Calculated properties

Compound  Symmetry  System  Method  Remark  Result
α-Al2O3  R-3c  interstitial Fe, charge +3, spin 1/2, about Ci symmetry, nucleus: O with 1 Fe at 1.88 Å and 4 Al at 1.91 to 2.16 Å, 1.88 Å from the atom with the most spin, mean of 2 alike  r²SCAN on HSE06 geometries  in a test radical the isotropic part was over 25% off the all-electron value  isotropic ¹⁷O hyperfine constant A_iso -1.27 MHz; ¹⁷O anisotropic hfi parameter (A∥ − a)/2 -5.36 MHz
polar Pca2₁ phase of Hf₀.₅Zr₀.₅O₂ with 6.25 cat.% Ga and compensating vacancies on 1.56% of O sites  -  (001) film, -1% biaxial strain, Hf₁₅Zr₁₅Ga₂O₆₃ SQS cell, homogeneous polarization switching via Pbcm with O crossing the cation planes  DFT (LDA)  not checked against measurements  polarization reversal barrier 132.8 meV per formula unit; E_reversed − E_initial (dopants fixed in place) 8.2 meV per formula unit; c-axis spontaneous polarization, half the polarization change on switching 70.5 μC cm⁻²
SF₄ on Si(100)-(2×1) with each dimer atom capped by a single H  -  adsorbed as the whole molecule, 0.85 per square nanometre  RPBE-D3//r²SCAN+rVV10  not checked against measurements; at best metastable, as a reacted form is lower in r2SCAN+rVV10  adsorption energy, negative when adsorption is favourable -0.20 eV
gas-phase reaction AsH2(nPr) → AsH + C3H8  -  -  r²SCAN-D4//PBE0-D3(BJ)  not checked against measurements  heat of reaction at 298 K (ΔH, negative if exothermic) 123.1 kJ/mol